Calculated properties

1. KHg (Pm$\bar{3}$m): r²SCAN+rVV10 total magnetic moment per atom 0.00 μ_B/atom
2. TiNiCu$_3$ (Cm): r2SCAN total magnetic moment per atom 0.00 μ_B/atom
3. Hf$_2$TiPt$_3$Zn$_3$ (Cmcm): r2SCAN total magnetic moment per atom 0.00 μ_B/atom
4. ordered Ga$_{0.5}$Al$_{0.5}$BO$_3$ (P2$_1$/c): r2SCAN total magnetic moment per atom 0.00 μ_B/atom
5. ordered La$_2$Gd$_2$Cu$_2$Zr$_{0.5}$Ti$_{0.5}$O$_{10}$ (P$\bar{1}$): r²SCAN+U total magnetic moment per atom 0.00 μ_B/atom
6. Zr$_3$SiO$_8$ (I$\bar{4}$2m): r2SCAN total magnetic moment per atom 0.00 μ_B/atom
7. BaGaO5ScSr (C2): r2SCAN total magnetic moment per atom 0.00 μ_B/atom
8. Pt$_3$In$_2$Se$_2$ (R$\bar{3}$m): r2SCAN total magnetic moment per atom 0.00 μ_B/atom
9. GdVO$_4$ (gadolinium vanadate) (I4$_1$/amd): r2SCAN total magnetic moment per atom 0.00 μ_B/atom
10. NaSc5Ni4Bi4Te2 (P3m1): r2SCAN total magnetic moment per atom 0.00 μ_B/atom
11. TlCu3In6GeTeSe12 (R3): r²SCAN+rVV10 total magnetic moment per atom 0.00 μ_B/atom
12. Al8Si15As9 (P3m1): r2SCAN total magnetic moment per atom 0.00 μ_B/atom
13. Si$_3$P$_4$ (C2/m): r2SCAN total magnetic moment per atom 0.00 μ_B/atom
14. SrIn$_2$AsP (P6$_3$mc): r²SCAN+rVV10 total magnetic moment per atom 0.00 μ_B/atom
15. Ge$_2$IrReS$_2$ (Pm): r²SCAN+rVV10 total magnetic moment per atom 0.00 μ_B/atom
16. NaCa$_3$Ni$_4$H$_{12}$ (Im$\bar{3}$m): r2SCAN (remark: the magnetic order is undecided) total magnetic moment per atom 0.00 μ_B/atom